Simulation summary

Compound & Space group & Case & Functional & Remark & Result \\
\hline
Rh2AgSi & P4/mmm & (110) surface, 8.1 Å film & r2SCAN & - & average DOS within approximately ±0.2 eV of the Fermi level 0.706 states/eV per atom \\
Sr3CaZn2 & P4/mmm & (110) surface, 8.2 Å film & HSE12s & doubtful & average DOS within approximately ±0.2 eV of the Fermi level 0.864 states/eV per atom \\
Co2ZnSi & Fm-3m & (110) surface, 5.9 Å film & r2SCAN & doubtful: the average over energy may be far from the value at the Fermi level itself, and can even change the other way & average DOS within approximately ±0.2 eV of the Fermi level 0.804 states/eV per atom \\
MgZrCo & Cmcm & - & HSE06 & - & average DOS within approximately ±0.2 eV of the Fermi level 0.452 states/eV per atom \\
V5Ru2Fe & I4/mmm & - & HSE06 & - & average DOS within approximately ±0.2 eV of the Fermi level 0.422 states/eV per atom \\
RuPtNi2Al4 & P4mm & (110) surface, 10.6 Å thick & SCAN+rVV10 & - & average DOS within approximately ±0.2 eV of the Fermi level 0.396 states/eV per atom \\
VPd2NiGe2 & P-4m2 & (001) surface, 6.6 Å thick & PBEsol & - & average DOS within approximately ±0.2 eV of the Fermi level 0.746 states/eV per atom; electron spin polarization in an energy window around E_F 25.98 %; largest atomic spin magnetic moment 1.298 μB \\
TiMo8 & C2/m & (100) surface, 6.0 Å thick & SG4 & - & average DOS within approximately ±0.2 eV of the Fermi level 1.063 states/eV per atom \\
Zr2Nb2Pd & I4/mmm & (101) surface, 9.8 Å thick & PBEsol & - & average DOS within approximately ±0.2 eV of the Fermi level 1.054 states/eV per atom \\
Ta3Mo4 & R-3m & (0001) surface, 19.5 Å film & r2SCAN & - & average DOS within approximately ±0.2 eV of the Fermi level 0.679 states/eV per atom \\
NpPd2Ge2 & I4/mmm & (100) surface, 4.1 Å film & r2SCAN & - & average DOS within approximately ±0.2 eV of the Fermi level 0.645 states/eV per atom; electron spin polarization in an energy window around E_F 7.61 %; largest atomic spin magnetic moment 3.980 μB \\
TiPd2Zn3 & P4mm & (110) surface, 6.7 Å thick & r2SCAN & - & average DOS within approximately ±0.2 eV of the Fermi level 0.551 states/eV per atom; largest atomic spin magnetic moment 0.834 μB \\
V2AlC & R3m & (11-20) surface, 4.3 Å thick & r2SCAN & - & average DOS within approximately ±0.2 eV of the Fermi level 0.403 states/eV per atom \\
LiCrSe2 & - & film with its surfaces parallel to the (11-20) planes, ~7 Å slab cut parallel to {110} of the cubic parent structure, with Na occupying the outermost Li sites & WC & - & average DOS within approximately ±0.2 eV of the Fermi level 0.379 states/eV per atom; electron spin polarization in an energy window around E_F 100 %; largest atomic spin magnetic moment 3.049 μB \\
Ti4SnC2P & P-6m2 & (11-20) surface, 4.7 Å thick & r2SCAN & - & average DOS within approximately ±0.2 eV of the Fermi level 0.597 states/eV per atom \\
Co2PtNi2 & - & (001) film, about 8 Å thick ({110} on the underlying tetragonal axes), with Mn for the outermost Co & r2SCAN & - & average DOS within approximately ±0.2 eV of the Fermi level 0.748 states/eV per atom; electron spin polarization in an energy window around E_F -61.15 %; largest atomic spin magnetic moment 4.192 μB \\
Pt7Ag2 & P-31m & (0001) surface, 13.8 Å thick & rev-vdW-DF2 & - & average DOS within approximately ±0.2 eV of the Fermi level 1.267 states/eV per atom \\
Sc5Ru4Au & P4/mmm & (110) surface, 6.8 Å thick & PBEsol & - & average DOS within approximately ±0.2 eV of the Fermi level 1.022 states/eV per atom \\
BaPdGa & - & film with its surfaces parallel to the (110) planes, around 10 Å in thickness, indices relative to the ordered structure's axes & r2SCAN & - & average DOS within approximately ±0.2 eV of the Fermi level 0.628 states/eV per atom \\
Fe2CoNi & R3m & (11-20) surface, 7.4 Å thick & PBEsol & doubtful: the cells may differ in a second way, such as a distortion that only some of them made, so their differences needn't come from the stated change & average DOS within approximately ±0.2 eV of the Fermi level 1.121 states/eV per atom; electron spin polarization in an energy window around E_F -66.60 % \\
BaIrP & Cmce & (110) surface, 9.1 Å film & HLE17 & doubtful & average DOS within approximately ±0.2 eV of the Fermi level 0.392 states/eV per atom \\
Ca5Zn4Ga & P4/mmm & (110) surface, 10.2 Å film & r2SCAN & - & average DOS within approximately ±0.2 eV of the Fermi level 0.646 states/eV per atom \\
Ti2Au2C & R-3m & (11-20) surface, 10.6 Å thick & LDA & - & average DOS within approximately ±0.2 eV of the Fermi level 0.644 states/eV per atom \\
SrAgIn & P-62m & - & PBEsol & - & average DOS within approximately ±0.2 eV of the Fermi level 0.614 states/eV per atom; G_VRH 23.11 GPa; Young's modulus (Voigt–Reuss–Hill average) 59.26 GPa; c11 70.43 GPa; c12 28.22 GPa; c13 35.03 GPa \\